DFT results

Within LAK on r2SCAN geometries, a Zn atom (bonded to 4 O; 3.78 Å from the defect) at interstitial H (charge -1; as H on metal; nearest metals Zn at 1.7 Å, Zn at 1.7 Å, In at 2.6 Å, Ga at 3.3 Å and Zn at 3.3 Å) in InGaZnO<sub>4</sub> in the amorphous phase (remark: such values missed their lab check; a learned potential made the glass; usually not the lowest form at this charge) is found to have a zinc-67 quadrupolar coupling C_Q of -28.3 MHz.